DFT results

[PBEsol+DMFT at 600 K with a fixed double counting] D019 Fe3Sn [P63/mmc], double counting: fixed, bands: pbesol, kelvin: 600: magnetic-ion share of the DMFT DOS at the gap edge where that share is smaller (0 if gapless or if a wide band sets the gap) = 0.00 %, mean persistent Fe moment (DMFT) = 1.87 μB